Computed values

tetragonal TiPt5Zn2 (I4/mmm) was studied in r²SCAN, where its plasma frequency equals 3.74 eV, its rms Fermi velocity equals 3.91 ×10⁵ m/s, its resistivity times mean free path equals 15.0 ×10⁻¹⁶ Ω m², its lowest plasma frequency equals 3.60 eV, its highest plasma frequency equals 4.02 eV and its resistivity times mean free path along best axis equals 14.8 ×10⁻¹⁶ Ω m².
Within r²SCAN, tetragonal Y5Ni2Zn (I4/mcm) is found to have a plasma frequency of 2.00 eV, a rms Fermi velocity of 1.96 ×10⁵ m/s, a resistivity times mean free path of 27.1 ×10⁻¹⁶ Ω m², a lowest plasma frequency of 1.89 eV, a highest plasma frequency of 2.05 eV and a resistivity times mean free path along best axis of 26.7 ×10⁻¹⁶ Ω m².
cubic Ba2YHfO6 (Fm-3m) was studied in r²SCAN, where its plasma frequency equals 1.89 eV, its rms Fermi velocity equals 2.04 ×10⁵ m/s, its resistivity times mean free path equals 29.1 ×10⁻¹⁶ Ω m² and its spin polarisation of current equals -100 %.
Within r²SCAN, SrCu4Ge2 (Cmmm) is found to have a plasma frequency of 6.09 eV, a rms Fermi velocity of 8.57 ×10⁵ m/s, a resistivity times mean free path of 11.8 ×10⁻¹⁶ Ω m², a lowest plasma frequency of 5.60 eV, a highest plasma frequency of 6.53 eV and a resistivity times mean free path along best axis of 11.1 ×10⁻¹⁶ Ω m².
6H-BaFeO3 (P63/mmc) was studied in r²SCAN+U, where its plasma frequency equals 0.86 eV, its rms Fermi velocity equals 1.21 ×10⁵ m/s, its resistivity times mean free path equals 95.9 ×10⁻¹⁶ Ω m², its lowest plasma frequency equals 0.32 eV, its highest plasma frequency equals 1.02 eV and its resistivity times mean free path along best axis equals 70.1 ×10⁻¹⁶ Ω m².
cubic Zr3GeTe3 (I4132) was studied in r²SCAN+rVV10, where its plasma frequency equals 1.86 eV, its rms Fermi velocity equals 2.86 ×10⁵ m/s and its resistivity times mean free path equals 43.6 ×10⁻¹⁶ Ω m².
Within r²SCAN, Hf3NiPdAuAl3 (P-6) is found to have a plasma frequency of 2.94 eV, a rms Fermi velocity of 4.45 ×10⁵ m/s, a resistivity times mean free path of 26.3 ×10⁻¹⁶ Ω m², a lowest plasma frequency of 0.96 eV, a highest plasma frequency of 4.91 eV and a resistivity times mean free path along best axis of 9.54 ×10⁻¹⁶ Ω m².
PtCu2Zn (Pmmn) was studied in r²SCAN, where its plasma frequency equals 6.36 eV, its rms Fermi velocity equals 8.01 ×10⁵ m/s, its resistivity times mean free path equals 10.1 ×10⁻¹⁶ Ω m², its lowest plasma frequency equals 6.15 eV, its highest plasma frequency equals 6.57 eV and its resistivity times mean free path along best axis equals 9.71 ×10⁻¹⁶ Ω m².
Within r²SCAN, tetragonal CrMnCuAu (I-4m2) is found to have a plasma frequency of 5.23 eV, a rms Fermi velocity of 6.01 ×10⁵ m/s, a resistivity times mean free path of 11.5 ×10⁻¹⁶ Ω m², a lowest plasma frequency of 4.87 eV, a highest plasma frequency of 5.88 eV and a resistivity times mean free path along best axis of 8.93 ×10⁻¹⁶ Ω m².
Within r²SCAN, tetragonal SrZn6Ga2 (P4/mmm) is found to have a plasma frequency of 6.40 eV, a rms Fermi velocity of 10.5 ×10⁵ m/s, a resistivity times mean free path of 13.2 ×10⁻¹⁶ Ω m², a lowest plasma frequency of 6.24 eV, a highest plasma frequency of 6.72 eV and a resistivity times mean free path along best axis of 12.5 ×10⁻¹⁶ Ω m².
Within r²SCAN, orthorhombic CsNiNp2S4 (Cmcm) is found to have a plasma frequency of 1.16 eV, a rms Fermi velocity of 1.88 ×10⁵ m/s, a resistivity times mean free path of 72.4 ×10⁻¹⁶ Ω m², a lowest plasma frequency of 0.30 eV, a highest plasma frequency of 1.52 eV and a resistivity times mean free path along best axis of 44.0 ×10⁻¹⁶ Ω m².
Within r²SCAN, hexagonal Y2RhGa3 (P63/mmc) is found to have a plasma frequency of 2.24 eV, a rms Fermi velocity of 2.70 ×10⁵ m/s, a resistivity times mean free path of 31.2 ×10⁻¹⁶ Ω m², a lowest plasma frequency of 2.04 eV, a highest plasma frequency of 2.58 eV and a resistivity times mean free path along best axis of 22.9 ×10⁻¹⁶ Ω m².
cubic Y4Te3 (I-43d) was studied in r²SCAN+rVV10, where its plasma frequency equals 1.01 eV, its rms Fermi velocity equals 2.14 ×10⁵ m/s and its resistivity times mean free path equals 110 ×10⁻¹⁶ Ω m².
Within r²SCAN, tetragonal Ba5Sn2As (I4/mcm) is found to have a plasma frequency of 0.33 eV, a rms Fermi velocity of 2.68 ×10⁵ m/s, a lowest plasma frequency of 0.23 eV, a highest plasma frequency of 0.46 eV, a resistivity times mean free path along best axis of 891 ×10⁻¹⁶ Ω m² and a spin polarisation of current of 95 %.
orthorhombic Fe3Pt5 (Ibam) was studied in r²SCAN, where its plasma frequency equals 3.94 eV, its rms Fermi velocity equals 4.01 ×10⁵ m/s, its resistivity times mean free path equals 16.6 ×10⁻¹⁶ Ω m², its lowest plasma frequency equals 3.80 eV, its highest plasma frequency equals 4.01 eV and its resistivity times mean free path along best axis equals 14.0 ×10⁻¹⁶ Ω m².
tetragonal LaY2Mg (P4/mmm) was studied in r²SCAN, where its plasma frequency equals 3.06 eV, its rms Fermi velocity equals 3.70 ×10⁵ m/s, its resistivity times mean free path equals 20.8 ×10⁻¹⁶ Ω m², its lowest plasma frequency equals 1.11 eV, its highest plasma frequency equals 3.67 eV and its resistivity times mean free path along best axis equals 14.9 ×10⁻¹⁶ Ω m².
Within r²SCAN, monoclinic La5Mg2 (C2/m) is found to have a plasma frequency of 2.10 eV, a rms Fermi velocity of 2.52 ×10⁵ m/s, a resistivity times mean free path of 30.8 ×10⁻¹⁶ Ω m², a lowest plasma frequency of 1.42 eV, a highest plasma frequency of 2.56 eV and a resistivity times mean free path along best axis of 22.2 ×10⁻¹⁶ Ω m².
Within r²SCAN, orthorhombic LaYCu4 (Immm) is found to have a plasma frequency of 4.36 eV, a rms Fermi velocity of 5.01 ×10⁵ m/s, a resistivity times mean free path of 14.0 ×10⁻¹⁶ Ω m², a lowest plasma frequency of 3.23 eV, a highest plasma frequency of 5.06 eV and a resistivity times mean free path along best axis of 11.2 ×10⁻¹⁶ Ω m².
Within r²SCAN, trigonal Ta3CrAl2C2 (P3m1) is found to have a plasma frequency of 3.53 eV, a rms Fermi velocity of 4.47 ×10⁵ m/s, a resistivity times mean free path of 19.8 ×10⁻¹⁶ Ω m², a lowest plasma frequency of 1.84 eV, a highest plasma frequency of 4.13 eV and a resistivity times mean free path along best axis of 15.2 ×10⁻¹⁶ Ω m².
Within r²SCAN, tetragonal Sc2RuIn (P4/mmm) is found to have a plasma frequency of 4.33 eV, a rms Fermi velocity of 6.70 ×10⁵ m/s, a resistivity times mean free path of 18.2 ×10⁻¹⁶ Ω m², a lowest plasma frequency of 3.71 eV, a highest plasma frequency of 5.35 eV and a resistivity times mean free path along best axis of 12.4 ×10⁻¹⁶ Ω m².
Within r²SCAN+rVV10, Ba4InP4 (P42/nmc) is found to have a plasma frequency of 1.64 eV, a rms Fermi velocity of 1.93 ×10⁵ m/s, a resistivity times mean free path of 36.5 ×10⁻¹⁶ Ω m², a lowest plasma frequency of 1.58 eV, a highest plasma frequency of 1.68 eV and a resistivity times mean free path along best axis of 35.5 ×10⁻¹⁶ Ω m².
Within r²SCAN, rhombohedral SrRhCuIn (R3m) is found to have a plasma frequency of 5.02 eV, a rms Fermi velocity of 6.43 ×10⁵ m/s, a resistivity times mean free path of 13.3 ×10⁻¹⁶ Ω m², a lowest plasma frequency of 2.89 eV, a highest plasma frequency of 5.80 eV and a resistivity times mean free path along best axis of 10.2 ×10⁻¹⁶ Ω m².
monoclinic VAl (P21/m) was studied in r²SCAN, where its plasma frequency equals 0.35 eV, its rms Fermi velocity equals 1.40 ×10⁵ m/s, its resistivity times mean free path equals 661 ×10⁻¹⁶ Ω m², its lowest plasma frequency equals 0.28 eV, its highest plasma frequency equals 0.44 eV and its resistivity times mean free path along best axis equals 426 ×10⁻¹⁶ Ω m².
monoclinic Co2SnGe (P21/c) was studied in r²SCAN, where its plasma frequency equals 3.03 eV, its rms Fermi velocity equals 2.85 ×10⁵ m/s, its resistivity times mean free path equals 16.4 ×10⁻¹⁶ Ω m², its lowest plasma frequency equals 2.14 eV, its highest plasma frequency equals 4.00 eV and its resistivity times mean free path along best axis equals 10.1 ×10⁻¹⁶ Ω m².